Simulation summary

Task: estimate the PBEsol ΔSCF on r²SCAN+rVV10 geometries result for a C atom (bonded to 2 H, O and C; one of 4 alike) of intact adsorbed Si(OEt)4 on amorphous HfO2 with 6.7 OH per nm² (coverage 0.84 per nm²) (remark: not checked against measurements; one small patch, and a learned potential made the glass; a bond of the surface opens).
Answer: core-level C 1s binding-energy shift (relative to C bonded to 2 H, O and C in gaseous Si(OEt)4) -0.95 eV